{"compound": "Cd3Zn3S2Se4", "space_group": "P3m1", "system": "+1.6% uniaxial strain along [1-100], other dimensions held", "method": "Stillinger-Weber (force field)", "wavenumber of the lowest-lying optical phonon at the Brillouin zone centre (negative if imaginary) [cm^-1]": 36.28}
{"compound": "BaYSe₂F", "space_group": "P4/mmm, no. 123", "method": "PET-MAD-S 1.6 (machine-learned potential)", "wavenumber of the lowest-lying optical phonon at the Brillouin zone centre (negative if imaginary) [cm^-1]": 45.79}
{"compound": "BeZn₄Te₅", "space_group": "I4̄m2, no. 119", "method": "PBEsol0+SOC", "computed direct gap E_g,dir [eV]": 2.811}
{"compound": "RhGeO₄", "space_group": "Cmmm, no. 65", "system": "+2% strain along [010], no Poisson relaxation", "method": "DFT-PBEsol", "near-Fermi-level density of states (DOS, window half-width ≈ 0.2 eV) [states/eV per atom]": 0.507, "E_strained − E_unstrained [meV per atom]": 6.564, "uniaxial normal stress (compression negative) [GPa]": 10.06}
{"compound": "BaZnO2", "space_group": "Cmcm", "system": "+2% biaxial strain in the (010) plane", "method": "r²SCAN+D3(BJ)-ATM", "remark": "without LO-TO splitting", "highest Γ-point phonon frequency [cm^-1]": 633}
{"compound": "HgSnN₂", "space_group": "I4̄2d, no. 122", "method": "PET-OMat-S (machine-learned potential)", "bulk modulus [GPa]": 108}
{"compound": "HfZrSi₂As₂", "space_group": "P4mm, no. 99", "system": "at the lattice parameters of HfZrGe₂As₂", "method": "DFT-HSE06", "computed bandgap energy [eV]": 0.00}
{"compound": "MgGeP₂", "space_group": "I4̄2d, no. 122", "system": "+0.75% shear deformation between [100] and [001]", "method": "DFT-HSE06", "wavenumber of the lowest-lying optical phonon at the Brillouin zone centre (negative if imaginary) [cm^-1]": 115.0}